DFT results

When a-Ti0.50Si0.50/Si (contact sample 11, dopant: As_Si, plane 5, site 1, NN: 4 Si) is calculated with r²SCAN (VASP, relaxed, k points: 4), the segregation energy from the bulk is -0.265 eV, the shift of the electron barrier is -0.520 eV and the volume added by the dopant is 1.23 Å³.

We ran r²SCAN (VASP, relaxed) on a-Ti0.50Si0.50/Si (contact sample 23, dopant: B_Si, plane 2, site 1, NN: 4 Si) and found that its segregation energy from the bulk is -0.595 eV, its shift of the electron barrier is 0.170 eV and its volume added by the dopant is -9.98 Å³.

We ran r²SCAN (VASP, relaxed) on Sb substituting for Si in atomic layer 1 of the interface between amorphous Ni0.50Si0.50 and Si (site 2, coordinated by 2 Ni and 3 Si, sample 4) and found that its segregation energy from the bulk is -0.647 eV, its shift of the electron barrier is -0.244 eV and its volume added by the dopant is 8.74 Å³.

When the selenium dopant replacing silicon at film site 10, next to 7 Ti and 2 Si atoms, in sample 8 of an amorphous Ti0.50Si0.50 contact to silicon is calculated with PET-MAD (a learned potential, unrelaxed), the segregation energy from the bulk is -1.15 eV.

When the amorphous Ti0.50(Si,Ge)0.50 contact to Si0.5Ge0.5 with Ge replaced by In at film site 1 (neighbouring atoms 1 Ti, 3 Ge and 1 Si, sample 1) is calculated with PET-MAD (a learned potential, unrelaxed), the segregation energy from the bulk is -0.621 eV.

We ran r²SCAN (VASP, relaxed) on Sb substituting for Si in atomic layer 1 of the interface between amorphous Ti0.50Si0.50 and Si (site 2, coordinated by 3 Ti and 3 Si, sample 23) and found that its segregation energy from the bulk is -1.16 eV, its shift of the electron barrier is -0.103 eV and its volume added by the dopant is 7.91 Å³.

We ran r²SCAN (VASP, unrelaxed) on substitutional P on Si site 3 (1 Ge and 3 Si neighbours) in plane 5 of the a-Ti0.50(Si,Ge)0.50/Si0.5Ge0.5 contact (wide sample 3) and found that its segregation energy from the bulk is -0.691 eV and its shift of the electron barrier is -0.419 eV.

We ran PET-MAD (a learned potential, unrelaxed) on a-Ti0.50Si0.50/Si (contact sample 14, dopant: Al_Si, plane 4, site 1, NN: 4 Si) and found that its segregation energy from the bulk is -0.168 eV.

We ran r²SCAN (VASP, relaxed, spin orbit: False) on substitutional Sb on Si site 1 (2 Ge and 2 Si neighbors) in layer 1 of the a-Ti0.50(Si,Ge)0.50/Si0.5Ge0.5 interface (sample 11) and found that its segregation energy from the bulk is -1.04 eV, its shift of the electron barrier is -0.449 eV and its volume added by the dopant is 8.96 Å³.

We ran r²SCAN (VASP, relaxed) on wide sample 5 of the contact of amorphous Ti0.50Si0.50 on silicon with Si replaced by P at plane 4, site 7 (4 Si neighbours) and found that its segregation energy from the bulk is -0.389 eV, its shift of the electron barrier is -0.471 eV and its volume added by the dopant is -2.07 Å³.

When a-Ni0.50Si0.50/Si (contact sample 4, dopant: Sn_Si, plane 4, site 3, NN: 4 Si) is calculated with HSE06 + SOC, the segregation energy from the bulk is 0.0171 eV and the shift of the electron barrier is -0.0319 eV.

When As substituting for Si in atomic layer 1 (site 3, coordinated by 2 Ti, 2 Ge and 2 Si) in sample 4 of an amorphous Ti0.33(Si,Ge)0.67 contact on Si0.5Ge0.5 is calculated with r²SCAN (VASP, relaxed), the segregation energy from the bulk is -0.48 eV, the shift of the electron barrier is -0.0759 eV and the volume added by the dopant is 2.73 Å³.

We ran r²SCAN (VASP, relaxed) on a-Ti0.50Si0.50/Si (contact sample 1, dopant: Ga_Si, plane 3, site 3, NN: 4 Si) and found that its segregation energy from the bulk is -0.691 eV, its shift of the electron barrier is 0.309 eV and its volume added by the dopant is -1.32 Å³.

We ran PET-MAD (a learned potential, unrelaxed) on substitutional B at the Ge site with 4 Ti and 3 Si neighbours (site 4) in the amorphous layer of the a-Ti0.33(Si,Ge)0.67/Si0.5Ge0.5 contact (sample 2) and found that its segregation energy from the bulk is -0.202 eV.